Computed values

crystal & symmetry & theory & resistivity × MFP, worst axis [×10⁻¹⁶ Ω m²] \\
\hline
CaMg2Zn3 & P63/mmc & r²SCAN & 16.5 \\